Within GGA-PBEsol, Ni4PdSc (F-43m, No. 216) (+3% uniaxial strain parallel to [110]) is found to have an atomic volume of 13 Å³/atom. CMo3NTa (Cm, No. 8) was studied in r²SCAN, where its atomic volume equals 13 Å³/atom. S3Se5Sn3Zr (P3m1, No. 156) was studied in r2SCAN+rVV10, where its atomic volume equals 25 Å³/atom. Ni3Rh2 (I4/mmm, No. 139) was studied in PET-OMat-S (machine-learned potential), where its atomic volume equals 12 Å³/atom. Within r²SCAN, AlCdN3Si (P21, No. 4) (biaxial ε∥ = -1.5%, (100) plane) is found to have an atomic volume of 11 Å³/atom. Within r2SCAN+D3(BJ), Mo5Sc (C2/m, No. 12) (under 6 GPa pressure) is found to have an atomic volume of 16 Å³/atom. Mg2Sn2SSe3 (Pmm2) was studied in GGA-PBEsol, where its atomic volume equals 23 Å³/atom. Within HSE, Rb2Sn2PSb (P3m1) is found to have an atomic volume of 35 Å³/atom. ZrGaTl2 (I4/mmm) was studied in TM, where its atomic volume equals 21 Å³/atom. AuPd4Sn (C2/m, No. 12) was studied in HSE, where its atomic volume equals 16 Å³/atom. Al2SSe3Sn2 (Fmm2, No. 42) was studied in DFT-LDA, where its atomic volume equals 24 Å³/atom. C2Ge3Sn3 (R3m, No. 160) was studied in HSE03, where its atomic volume equals 20 Å³/atom. Within EAM (force field), Al7Pt (Fmmm, No. 69) is found to have an atomic volume of 16 Å³/atom. Within r²SCAN, GaAl4BP6 (Cm) is found to have an atomic volume of 19 Å³/atom. Within r2SCAN-L, SSc4Se3 (Pm-3m, No. 221) is found to have an atomic volume of 20 Å³/atom. Within HSE, Mg8Cu2AlZn (P422) (-1% uniaxial strain along [001]) is found to have an atomic volume of 19 Å³/atom.